First-principles data

Within HSE06, the (11-20) NiAgCu4Al2 surface [R3m, #160] (film 6.2 angstroms in thickness) is found to have a work function Φ of 4.60 eV.
Within LDA, the (100) Cu5Ge surface [C2/m, #12] (film 15.3 angstroms in thickness) is found to have a work function Φ of 4.58 eV.
A thin (001)-oriented layer of Mg2Zr2Zn (approximately 10 Å thick, indexed in the unit cell of the ordered structure) was studied in optB88-vdW, where its work function Φ equals 3.08 eV.
the (110) Sc4AgCu surface [P4/mmm, #123] (film 6.9 angstroms in thickness) was studied in r2SCAN, where its work function Φ equals 3.24 eV.
the (100) SrMgAg5 surface [I-4m2, #119] (film 3.6 angstroms in thickness) was studied in r²SCAN+SOC, where its work function Φ equals 4.16 eV.
the (11-20) TaNiGa surface [P-6m2, #187] (film 4.1 angstroms in thickness) was studied in r2SCAN, where its work function Φ equals 4.54 eV.
Within PBEsol, the (10-10) Sc4Au3Ge surface [R-3m, #166] (film 6.8 angstroms in thickness) is found to have a work function Φ of 3.52 eV.
Within PBEsol, the (010) CaMg5Cu2 surface [Immm, #71] (film 12.3 angstroms in thickness) is found to have a work function Φ of 3.39 eV.
A thin (001)-oriented layer of TiNiAl2 (approximately 12 Å thick, indexed in the unit cell of the ordered structure) was studied in r2SCAN, where its work function Φ equals 4.06 eV.
A thin (10-10)-oriented layer of Ta2Co3Sn (thickness t ≈ 13 Å (ordered-cell indices), Ir substitution at the outermost Co sites) was studied in PBEsol, where its work function Φ equals 4.85 eV.
the (110) Sc8RuCu2 surface [C2/m, #12] (film 4.5 angstroms in thickness) was studied in HSE06, where its work function Φ equals 2.96 eV.
the (11-20) BaSr2Ca4 surface [P3m1, #156] (film 8.0 angstroms in thickness) was studied in PBEsol, where its work function Φ equals 2.57 eV.
Within MS-PBEl, the (100) ordered SnS0.2Se0.8 surface [C2/m, #12] (film 18.1 angstroms in thickness) (remark: doubtful: the cells may differ in a second way, such as a distortion that only some of them made, so their differences needn't come from the stated change) is found to have a work function Φ of 4.25 eV.
the (11-20) La2PdCuGe2 surface [P-6m2, #187] (film 4.3 angstroms in thickness) was studied in r2SCAN, where its work function Φ equals 3.79 eV.
Within PBEsol, the (110) Cr3CAs surface [Cmcm, #63] (film 11.2 angstroms in thickness) (remark: not the ground state; doubtful) is found to have a work function Φ of 4.13 eV.
Within rVV10, a thin (10-10)-oriented layer of Y3CuAl5 (thickness t ≈ 12 Å (ordered-cell indices), La substitution at the outermost Y sites) is found to have a work function Φ of 3.05 eV.
Within r2SCAN, the (100) BaMg2AgZn surface [I4mm, #107] (film 6.8 angstroms in thickness) is found to have a work function Φ of 3.08 eV.
Within r2SCAN, the (11-20) La3Te2S surface [P-3m1, #164] (film 8.6 angstroms in thickness) is found to have a work function Φ of 2.62 eV.
Within HSE06, a thin (0001)-oriented layer of Nb4W3 (film thickness ~13 Å, {111}-oriented with respect to the parent cubic axes, Cr in place of the outermost W) is found to have a work function Φ of 4.15 eV.
Within BEEF-vdW, the (100) surface of NiAu2In [I4/mmm] (8.1 Å film) is found to have a work function Φ of 4.83 eV.
The (100) surface of CaPt2Ga2 [P4/nmm] (8.2 Å film) was studied in HSE06, where its work function Φ equals 3.73 eV.
Within r2SCAN, the (110) V5MnFe4 surface [P4/mmm, #123] (film 4.0 angstroms in thickness) (remark: doubtful) is found to have a work function Φ of 4.43 eV.
the (100) yttrium nickel borocarbide surface [I4/mmm, #139] (film 3.5 angstroms in thickness) was studied in LDA, where its work function Φ equals 4.49 eV.
A thin (110)-oriented layer of MgCo3Al2 (approximately 8 Å thick) was studied in PBEsol, where its work function Φ equals 4.53 eV.